2H-AlN, V_N-Ga_Al, charge +2, spin 1/2, about Cs symmetry, nucleus: Al with 3 N at 1.83 to 1.84 Å, 3.39 Å from the atom with the most spin, mean of 2 alike | DD-PBE0 on HSE06 geometries | ²⁷Al nuclear quadrupole coupling constant (NQCC) 24.9 MHz | Voronoi spin population of the atom 0.184 electrons